DFT results

Within HSE06 on r²SCAN+rVV10 geometries, hexagonal wurtzite AlN with a cation-site Si fraction of 4.17% and an anion-site C fraction of 4.17% (zero stress, single Al46Si2C2N46 SQS, lowest-energy unconstrained switching path found, 48 f.u. reversed) is found to have a calculated Eg (at the transition state) of 4.72 eV.

Within HSE06 on r²SCAN+rVV10 geometries, polar orthorhombic (Pca21) ZrO2 with Y on 6.25% of the cation sites and V on 6.25% of the cation sites (stress-free cell, one SQS of composition Zr28Y2V2O64, uniform +P to -P reversal, polar ↔ spacer layers) is found to have a calculated Eg (at the transition state) of 3.50 eV.

orthorhombic ZrO2 (Pca21, No. 29) with 6.25% of its cations replaced by Al, one (001) cation plane being filled before the adjacent one is started, and 1.56% of its O sites left vacant to balance the charge (zero stress, Zr30Al2O63 supercell, homogeneous switching with the polar and spacer layers exchanging roles) was studied in HSE06 on r²SCAN+rVV10 geometries, where its calculated Eg (at the transition state) equals 5.46 eV.

wurtzite GaN with Zn on 16.7% of the cation sites and Si on 16.7% of the cation sites ((0001) film at 0% biaxial strain, one quasi-random Ga32Zn8Si8N48 cell, uniform polarization reversal through the layered hexagonal structure) was studied in HSE06 on r²SCAN+rVV10 geometries, where its calculated Eg (at the transition state) equals 2.76 eV.

Within HSE06 on r²SCAN+rVV10 geometries, substoichiometric polar Pca2_1 ZrO2 with uncompensated oxygen vacancies occupying 3.12% of the O sublattice ((111) orientation, -2% equibiaxial strain, Zr32O62 simulation cell, homogeneous switching through the tetragonal (T) phase) is found to have a calculated Eg (at the transition state) of 1.98 eV.

substoichiometric polar Pca2_1 HfO2 with uncompensated oxygen vacancies occupying 3.12% of the O sublattice (constrained to polar-phase (001) (ε_biaxial = -2%), own most stable orientation, Hf32O62 per cell) was studied in r²SCAN (remark: not checked against measurements), where its calculated Eg (counting any defect levels) equals 1.57 eV.

monoclinic (P21/c) HfO2 with La on 6.25% of the cation sites and V on 6.25% of the cation sites (stress-free, one quasi-random Hf28La2V2O64 cell) was studied in HSE06 (remark: not checked against measurements), where its calculated Eg (counting any defect levels) equals 3.61 eV.

non-centrosymmetric orthorhombic Pca21 HfO2 co-substituted with N on 1.56% of the anion positions and H on 1.56% of the anion positions (polarization flipped uniformly in a stress-free Hf32O62NH cell, Pbcm route with oxygen moving to the other side of the cation planes) was studied in HSE06 on r²SCAN+rVV10 geometries, where its calculated Eg (at the transition state) equals 5.35 eV.